Calculations on HNEtMe adsorbed on bare Co(0001) (not dissociated, surface concentration 1.19E14 cm-2) with r2SCAN+rVV10 yield an adsorbate charge state from Bader charge analysis (net charge, electron gain negative) of 0.05 e, an adsorbate-induced work function change of -1.34 eV and an absolute value of the Hirshfeld magnetic moment on the adsorbate of 0.06 μB.
With r2SCAN+rVV10, we obtain for an adatom of W on free-standing monolayer 2H-MoS2 a stable defect charge q (EF = midgap) of 0.00 e.
With PBEsol ΔSCF on r2SCAN+rVV10 geometries, we obtain for a Si atom (in H8NSi3; bonded to 3 H and N; Si-N 1.70 Å) of reacted trisilylamine (split into H8NSi3 (on Si) and H (on Si)) on pristine p(2×2)-reconstructed Si(100) with buckled dimers (adsorbed at a surface density of 0.85 × 10¹⁴ per cm²) (remark: its lab check passed, but had no case like this; other products may be lower) a Si 2p3/2 core-level binding energy (CLBE, from the surface's pre-adsorption vacuum level, aligned to one measured peak) of 106.41 eV and a Si 2p3/2 core-level shift with respect to the substrate line of 2.07 eV.
With RPBE//rev-vdW-DF2, we obtain for the reaction HI* → H* + I* on Al-terminated θ-CuAl2(001) precovered with 13.7 O per nm² (in-plane cell area 1.46 nm²) (remark: the layer has a lower arrangement that the search missed; the barrier may be far too high, as the path may not begin at the reactant's lowest pose; the saddle has no imaginary mode on a rigid slab; the surface itself rearranges; counts from the reactant's rearranged layer; the top may be too high, as its layer is in a higher form than the reactant's; may include a further rebuilding of the surface; the saddle is mainly another motion than the bond's breaking; it binds differently on the clean surface) a change in apparent activation energy relative to the clean surface, both measured from the gas phase of 1.85 eV.